Calculated properties

compound; space group; method; V/N [Å³/atom]
CdHgC4N4Se3S; P1; MACE-MPA-0 (machine-learned potential); 25